DFT results

Compound	System	Theory	Remark	¹⁴N A-tensor eigenvalue of smallest magnitude [MHz]	¹⁴N principal hyperfine coupling constant (middle by magnitude) [MHz]	Largest-magnitude principal value of the ¹⁴N hyperfine tensor [MHz]	Core-polarization contribution to the ¹⁴N isotropic hyperfine coupling constant [MHz]
beta-N4Si3	B–O defect pair (B_Si–O_N), charge -1, spin 1/2, on the N site with 3 Si at a mean 1.74 Å, about C1 symmetry, nucleus: N with 1 B at 1.54 Å and 2 Si at 1.70 to 1.71 Å, 1.54 Å from the atom with the most spin	DFT-HSE06	this charge is never the stable one	13.3	13.5	18.9	-0.32